Computed values

compound	space group	case	theory	remark	result
InGaZnO<sub>4</sub> (amorphous, quench rate = 3 K/ps)	-	O atom (bonded to 2 In and 1 Ga at 1.86 to 2.31 Å), pristine, quenched model 6	r2SCAN meta-GGA	such values missed their lab check; a learned potential made the glass	quadrupole coupling C_Q of ¹⁷O -2.93 MHz; field-gradient asymmetry η 0.85
a-GaZnO (Ga:Zn = 1:5)	-	O atom (bonded to 4 Zn; 3.24 Å from the defect) (the lower in coupling of 2 such) at an O vacancy (charge 0; the missing O was bonded to 4 Zn; nearest metals Zn at 1.5 Å, Zn at 1.5 Å, Zn at 1.9 Å, Zn at 2.4 Å and Zn at 3.4 Å)	LAK on r²SCAN geometries	such values missed their lab check; a learned potential made the glass	quadrupole coupling C_Q of ¹⁷O 1.59 MHz
(10-10) surface of AlN with one NH<sub>2</sub> group bonded to each outermost aluminum and one hydrogen atom to each outermost nitrogen	-	gain peak (mostly the antisymmetric C-H stretch of CH3 bonded to N; the highest in wavenumber of 3 such) in the infrared difference spectrum (after less before, reacting groups only, field normal to the surface, 20 cm-1 line width) of the step N-H* + Hf(NMe2)4 → N-Hf(NMe2)3* + HNMe2, cell area 0.9 nm²	r²SCAN+rVV10	not checked against measurements; noisy force constants; the product may have lower forms	infrared intensity gained (per cell, as that of one line of the same height) 2.4 km/mol
a-InGaO (In:Ga = 1:5)	-	12 In atoms, pristine, quenched model 6	HSE06 on r²SCAN geometries	such values missed their lab check, which had only other elements; a learned potential made the glass	mean size of the quadrupole coupling C_Q of ¹¹⁵In (over all) 220 MHz; mean size of the quadrupole coupling C_Q of ¹¹⁵In (over the 5 bonded to 5 O) 255 MHz; mean size of the quadrupole coupling C_Q of ¹¹⁵In (over the 7 bonded to 6 O) 195 MHz
orthorhombic Cu<sub>3</sub>Sn intermetallic	Pmmn	D0a, cell axes b < c < a, [001] uniaxial tensile loading, transverse and shear stresses relaxed	r2SCAN meta-GGA	-	true tensile stress (at 15% tensile strain) 7.02 GPa; true tensile stress (at 16.2% tensile strain) 7.19 GPa; true tensile stress (at 17.5% tensile strain) 7.05 GPa
CuAu-I ordered In<sub>0.5</sub>Ga<sub>0.5</sub>As	P-4m2	Cu substituting for Ga, N↑ − N↓ equivalent to 1 μB at q = -1 and 0 μB at q = -2	r2SCAN meta-GGA	one charge would lose its carrier to a band; this method missed its lab check	transition level above valence band (-1/-2) 0.38 eV; transition level below conduction band (-1/-2) -0.08 eV
cobalt cluster containing 4 atoms on alpha-cristobalite SiO<sub>2</sub>(101), single silanol density 4.9 per nm²	-	prior to any reaction with the substrate	DFT (PBEsol)	the same calculation in r2SCAN+rVV10 missed its lab check; may include a change of the surface itself; rests on an intact structure that is metastable against reacting with the surface; the flat form isn't level	energy of the heaped or upright form less the flat-lying form -0.70 eV
a free-standing (001) film of 6 cation layers cut from monoclinic (P21/c) Hf0.5Zr0.5O2	-	Hf and Zr in alternate planes, 2×1 cell, bare, doped with 2 Gd for Hf and 1 O vacancy per 53 Å² cell, dopants in the second cation layer at the face with the lower vacuum level before doping	r²SCAN on r²SCAN+rVV10 geometries	the same calculation in r2SCAN+rVV10 missed its lab check; includes a lasting rearrangement of the host	segregation energy from the film's middle (negative if favorable) 0.043 eV per Gd
V_O near the Si<sub>4</sub>O<sub>5</sub>N<sub>2</sub>/Si(001) interface	-	1.3 Å into the Si from interface 2, total charge 0, reaction: Si-Si + H2 → Si-H + H-Si	r²SCAN + harmonic transition-state theory	one path at one site in one model; only H's modes are counted; no tunnelling; not checked against measurements	kinetic isotope effect on the forward rate, hydrogen over deuterium (at 125 °C) 2.6; kinetic isotope effect on the forward rate, hydrogen over deuterium (at 400 °C) 2.2; kinetic isotope effect on the reverse rate, hydrogen over deuterium (at 125 °C) 2.5; kinetic isotope effect on the reverse rate, hydrogen over deuterium (at 400 °C) 1.9
reaction [Fe(C<sub>2</sub>H<sub>7</sub>O<sub>7</sub>P<sub>2</sub>)(H<sub>2</sub>O)<sub>5</sub>]⁺ ⇌ [Fe(C<sub>2</sub>H<sub>6</sub>O<sub>7</sub>P<sub>2</sub>)(H<sub>2</sub>O)<sub>4</sub>] + H<sub>2</sub>O + H⁺ in aqueous solution	-	ligand, in any protonation state: 1-hydroxyethane-1,1-diphosphonate	r²SCAN-D4/SMD//B3LYP-D4 with 12 explicit outer waters	the same calculation in ωB97M-V/SMD missed its lab check; the method's mean absolute error on like measurements is 2.6 log units	pKa at 25 °C -0.8
dissociation of adsorbed Ni(CO)<sub>2</sub> into adsorbed Ni(CO) and CO on Si-terminated NiSi<sub>2</sub>(111) with 15.6 preadsorbed Ni atoms per nm²	-	surface cell area 1.15 nm²	harmonic transition-state theory on RPBE//rev-vdW-DF2	-	log10 of the forward rate constant in s⁻¹ (200 °C) 5.6; log10 of the forward rate constant in s⁻¹ (300 °C) 6.8; log10 of the forward rate constant in s⁻¹ (400 °C) 7.6; log10 of the backward rate constant in s⁻¹ (300 °C, per site at unit coverages) 6.8
reaction Zr(CH<sub>3</sub>)F<sub>3</sub>* + H* → ZrF<sub>3</sub>* + CH<sub>4</sub>* on Al-terminated D023-ZrAl<sub>3</sub>(110)	-	-	harmonic transition-state theory on RPBE//rev-vdW-DF2	the saddle is only one stage's, and another may be higher; DFT didn't follow the whole path	log10 of the forward rate constant in s⁻¹ (200 °C, per site at unit coverages) 5.8; log10 of the forward rate constant in s⁻¹ (300 °C, per site at unit coverages) 7.2; log10 of the forward rate constant in s⁻¹ (400 °C, per site at unit coverages) 8.2; log10 of the backward rate constant in s⁻¹ (300 °C, per site at unit coverages) 4.3